When a C atom (in C4H10N; bonded to 3 H and C; one of 2 alike) of reacted SiH2(NEt2)2 (split into C4H12NSi (on O) and C4H10N (on Si)) on amorphous SiO2 after drying, with 1.4 free OH/nm² and exposed, strained Si centers (0.69 nm⁻² coverage) is calculated with r2SCAN ΔSCF on r2SCAN+rVV10 geometries (remark: not checked against measurements; one small patch, and a learned potential made the glass; the surface is metastable, as it has a lower form; other products may be lower), the core-level C 1s binding-energy shift (relative to C bonded to 3 H and C in gaseous SiH2(NEt2)2) is 0.05 eV, the initial-state part of the C 1s shift (relative to C bonded to 3 H and C in gaseous SiH2(NEt2)2) is 0.69 eV and the final-state (screening) part of the C 1s shift (relative to C bonded to 3 H and C in gaseous SiH2(NEt2)2) is -0.64 eV.